First-principles data

According to r2SCAN meta-GGA, the $\mathrm{B_{i}}$[0] defect in C15 Zn$_{2}$Hf (supercell of 24 atoms) has a largest atomic shift in the host crystal of 0.556 angstrom.

According to DFT (PBE), the $\mathrm{N_{i}}$[0] defect in γ-silicon nitride (supercell of 28 atoms) has a largest atomic shift in the host crystal of 0.636 angstrom.

At the DFT (PBE) level, a neutral Tl interstitial in TlI (I4/mmm) (under +1% of biaxial strain in the (001) plane, 32-atom cell) shows a largest atomic shift in the host crystal of 0.332 angstrom.

At the DFT (PBE) level, the $\mathrm{Si_{i}}$[0] defect in GeSi$_{5}$N$_{8}$ (No. 6) (supercell of 28 atoms) shows a largest atomic shift in the host crystal of 2.626 angstrom.

At the r2SCAN meta-GGA level, a neutral Zn interstitial in Zn6STe5 (P-4m2) (24-atom cell) shows a largest atomic shift in the host crystal of 0.129 angstrom.

According to r2SCAN meta-GGA, the $\mathrm{H_{i}}$[0] defect in Si$_{5}$C$_{4}$Ge (No. 8) (supercell of 30 atoms) has a largest atomic shift in the host crystal of 0.160 angstrom.

At the r2SCAN meta-GGA level, the $\mathrm{N_{i}}$[0] defect in MgCu2-type Pd$_{2}$Ba (supercell of 24 atoms) shows a largest atomic shift in the host crystal of 0.226 angstrom.

According to DFT (PBEsol), the $\mathrm{H_{i}}$[0] defect in germanium monosulfide (No. 160) (supercell of 32 atoms) has a largest atomic shift in the host crystal of 0.581 angstrom.

According to DFT (PBEsol), a neutral H interstitial in Sn3GeO8 (Cmmm) (24-atom cell) has a largest atomic shift in the host crystal of 0.328 angstrom.

According to r2SCAN meta-GGA, a neutral W-on-Zr antisite (site 2 of 3) in Zr3WTiC5 (R3m) (30-atom cell) (remark: doubtful: the cells may differ in a second way, such as a distortion that only some of them made, so their differences needn't come from the stated change) has a largest atomic shift in the host crystal of 0.148 angstrom.

At the r2SCAN meta-GGA level, the $\mathrm{Li_{i}}$[0] defect in wurtzite magnesium telluride (supercell of 36 atoms) shows a largest atomic shift in the host crystal of 0.255 angstrom.

According to r2SCAN meta-GGA, the $\mathrm{N_{i}}$[0] defect in Ti$_{5}$SiN$_{8}$ (No. 82) (supercell of 28 atoms) has a largest atomic shift in the host crystal of 0.849 angstrom.

According to DFT (PBE), a neutral H interstitial in spinel CdGa2O4 (Fd-3m) (28-atom cell) has a largest atomic shift in the host crystal of 0.444 angstrom.

According to DFT (PBE), the $\mathrm{Ti_{i}}$[0] defect in B27 titanium monosilicide (supercell of 32 atoms) has a largest atomic shift in the host crystal of 2.234 angstrom.

According to DFT (PBEsol), a neutral O vacancy (site 2 of 4) in LuScSi2O7 (C2) (33-atom cell) has a largest atomic shift in the host crystal of 0.199 angstrom.

At the DFT (PBE) level, the $\mathrm{O_{i}}$[0] defect in B2 cobalt aluminide (No. 221) (supercell of 32 atoms) shows a largest atomic shift in the host crystal of 0.409 angstrom.

At the r2SCAN meta-GGA level, the $\mathrm{P_{i}}$[0] defect in Al$_{3}$PAs$_{2}$ (No. 44) (supercell of 54 atoms) shows a largest atomic shift in the host crystal of 0.684 angstrom.

According to DFT (PBEsol), the $\mathrm{N_{i}}$[0] defect in RbC$_{2}$N$_{3}$ (No. 57) (supercell of 24 atoms) has a largest atomic shift in the host crystal of 0.756 angstrom.

According to rev-vdW-DF2, the $\mathrm{O_{i}}$[0] defect in germanium diselenide (No. 164) (supercell of 27 atoms) has a largest atomic shift in the host crystal of 0.585 angstrom.

According to PBE+D3(BJ), the $\mathrm{H_{i}}$[0] defect in CdI2-type hafnium diselenide (biaxially strained by +0.8% in the (0001) plane, cell of 27 atoms) has a largest atomic shift in the host crystal of 0.158 angstrom.

At the DFT (PBE) level, the $\mathrm{As_{i}}$[0] defect in gallium(III) arsenide (No. 119) (biaxially strained by -2% in the (001) plane, cell of 32 atoms) shows a largest atomic shift in the host crystal of 0.907 angstrom.

According to r2SCAN meta-GGA, the $\mathrm{Cu_{i}}$[0] defect in Al$_{4}$P$_{3}$As (No. 38) (supercell of 32 atoms) has a largest atomic shift in the host crystal of 0.060 angstrom.

At the DFT (PBE) level, the $\mathrm{v_{V}}$[0] defect (11-fold site) in V$_{3}$TiO$_{8}$ (No. 8) (supercell of 36 atoms) shows a largest atomic shift in the host crystal of 0.348 angstrom.

According to r2SCAN meta-GGA, the $\mathrm{O_{i}}$[0] defect in Hg$_{3}$Cd$_{2}$MgS$_{6}$ (No. 8) (supercell of 36 atoms) has a largest atomic shift in the host crystal of 0.542 angstrom.

At the PBE+D3(BJ) level, the $\mathrm{Se_{i}}$[0] defect in GaIn$_{3}$TeSe$_{3}$ (No. 156) (supercell of 32 atoms) shows a largest atomic shift in the host crystal of 0.995 angstrom.

At the DFT (PBEsol) level, the $\mathrm{F_{i}}$[0] defect in Si$_{4}$CGe$_{3}$ (No. 38) (supercell of 32 atoms) shows a largest atomic shift in the host crystal of 0.965 angstrom.

At the r2SCAN meta-GGA level, the $\mathrm{N_{i}}$[0] defect in Al$_{2}$GaN$_{3}$ (No. 164) (supercell of 24 atoms) shows a largest atomic shift in the host crystal of 0.581 angstrom.

According to DFT (PBEsol), the $\mathrm{O_{i}}$[0] defect in cubic barium manganite (supercell of 40 atoms) has a largest atomic shift in the host crystal of 0.672 angstrom.

At the DFT (PBE) level, the $\mathrm{O_{i}}$[0] defect in PtZr$_{3}$S$_{8}$ (No. 166) (supercell of 24 atoms) shows a largest atomic shift in the host crystal of 0.039 angstrom.

At the r2SCAN meta-GGA level, the $\mathrm{H_{i}}$[0] defect in C15 V$_{2}$Ta (No. 227) (supercell of 24 atoms) shows a largest atomic shift in the host crystal of 0.064 angstrom.

At the DFT (PBEsol) level, a neutral F interstitial in GaAl2P2As (P3m1) (24-atom cell) shows a largest atomic shift in the host crystal of 0.339 angstrom.

At the r2SCAN meta-GGA level, a neutral H interstitial in Mg4HfTiO8 (C2/m) (28-atom cell) shows a largest atomic shift in the host crystal of 0.247 angstrom.